## Ca$_{2}$MgNi$_{3}$As$_{4}$ in P$\bar{4}$m2, No. 115
r²SCAN results
atomic volume: 17 Å³/atom

## La$_{3}$RuGe in Pm, No. 6
r²SCAN results
atomic volume: 28 Å³/atom

## TiRh$_{5}$Ga$_{4}$ in P4/mmm, No. 123
r²SCAN results
atomic volume: 14 Å³/atom

## Ba$_{6}$Au$_{3}$Zn in P2$_{1}$/m, No. 11
r²SCAN results
atomic volume: 42 Å³/atom

## CoRhTe$_{4}$ in P2$_{1}$/c, No. 14
r²SCAN results
atomic volume: 23 Å³/atom

## Hf5ZnSb3 in P63/mcm
r²SCAN results
atomic volume: 20 Å³/atom

## Cs$_{2}$TcI$_{4}$Br$_{2}$ in C2/m, No. 12
r2SCAN+rVV10 results
atomic volume: 39 Å³/atom

## Mo$_{2}$Fe$_{3}$Si in P6$_{3}$/mmc, No. 194
r²SCAN results
atomic volume: 13 Å³/atom

## RbK₂Sn₂Cl₇ (rubidium potassium tin chloride) in Imm2
r2SCAN+rVV10 results
atomic volume: 33 Å³/atom

## LiLa$_{2}$Rh$_{4}$As$_{3}$ in P$\bar{4}$m2, No. 115
r²SCAN results
atomic volume: 18 Å³/atom

## Ta9O21(PO4) in I-4
r²SCAN results
atomic volume: 13 Å³/atom

## Mg$_{14}$CoMnO$_{16}$ in Pmmm, No. 47
r2SCAN+U results
atomic volume: 9 Å³/atom

## Y$_{2}$RuSnSi in C2/m, No. 12
r²SCAN results
atomic volume: 22 Å³/atom

## NiPdPt$_{2}$ in P4/mmm, No. 123
r²SCAN results
atomic volume: 14 Å³/atom

## ZrPdZnIn in F$\bar{4}$3m, No. 216
r²SCAN results
atomic volume: 18 Å³/atom

## VW in P2$_{1}$/m, No. 11
r²SCAN results
atomic volume: 15 Å³/atom